First-principles data

Task: estimate the MEAM (force field) result for orthorhombic Co1 Cr1 (space group Pnma, orthorhombic) (at 10 GPa).
Answer: atomic volume 11 Å³/atom

Q: What does RPA@r²SCAN give for zinc-blende tin(II) telluride?
A: The enthalpy of formation is 0.1 eV per atom.
Experimentally, SnTe (NaCl structure (B1), Fm-3m) has a formation enthalpy of -61.2 kJ/mol (298 K).